First-principles data

According to r²SCAN+rVV10, cubic rhodium(100)/rhombohedral RbLaO2(10-14) has a shortest interatomic distance across the interface of 2.07 Å and an interface dipole (ID) of 3.15 eV.
At the r²SCAN+rVV10 level, Cmce BaSiN2(010) on Fm-3m KCl(110) shows an ideal work of separation of 0.414 J/m², a shortest interatomic distance across the interface of 2.91 Å and an interface dipole (ID) of -0.787 eV.